First-principles data

When TaLa2KS4O2 [P-1] is calculated with DFT (r2SCAN), the formation energy from the elements is -2.41 eV/atom. When SnGeAs2 [Cm] is calculated with MACE-MPA-0+D3(BJ) (machine-learned potential), the formation energy from the elements is -0.01 eV/atom. When MgYAlSi2 [P3m1] is calculated with hybrid DFT (HSE06), the formation energy from the elements is -0.44 eV/atom. When tetradymite-type Hf2PTe2 [R-3m] is calculated with HSE06+D3(BJ), the formation energy from the elements is -1.23 eV/atom. When GaCu2Ge3 [P-4m2] is calculated with WC, the formation energy from the elements is 0.02 eV/atom. When Mg2YFe2 [I4/mmm] is calculated with r2SCAN+rVV10, the formation energy from the elements is 0.24 eV/atom. We ran PET-MAD-S 1.6 (machine-learned potential) on Sn2PdAg [P4/mmm] and found that its formation energy from the elements is -0.07 eV/atom. We ran SOGGA on NiAgScMg [F-43m] and found that its formation energy from the elements is -0.24 eV/atom. When BeCd2STe2 [Cm] is calculated with DFT (LDA), the formation energy from the elements is -0.49 eV/atom. When SnCa4GeP4 [Cm] is calculated with SCAN (remark: doubtful: it includes the strain energy of another functional's geometry), the formation energy from the elements is -0.90 eV/atom. We ran PET-OMAD-S (machine-learned potential) on TaWN2 [Cmc21] and found that its formation energy from the elements is -0.87 eV/atom. We ran DFT (LDA) on Cu5SbTe2 [I4/mmm] (remark: doubtful: it includes the strain energy of another functional's geometry) and found that its formation energy from the elements is 0.06 eV/atom.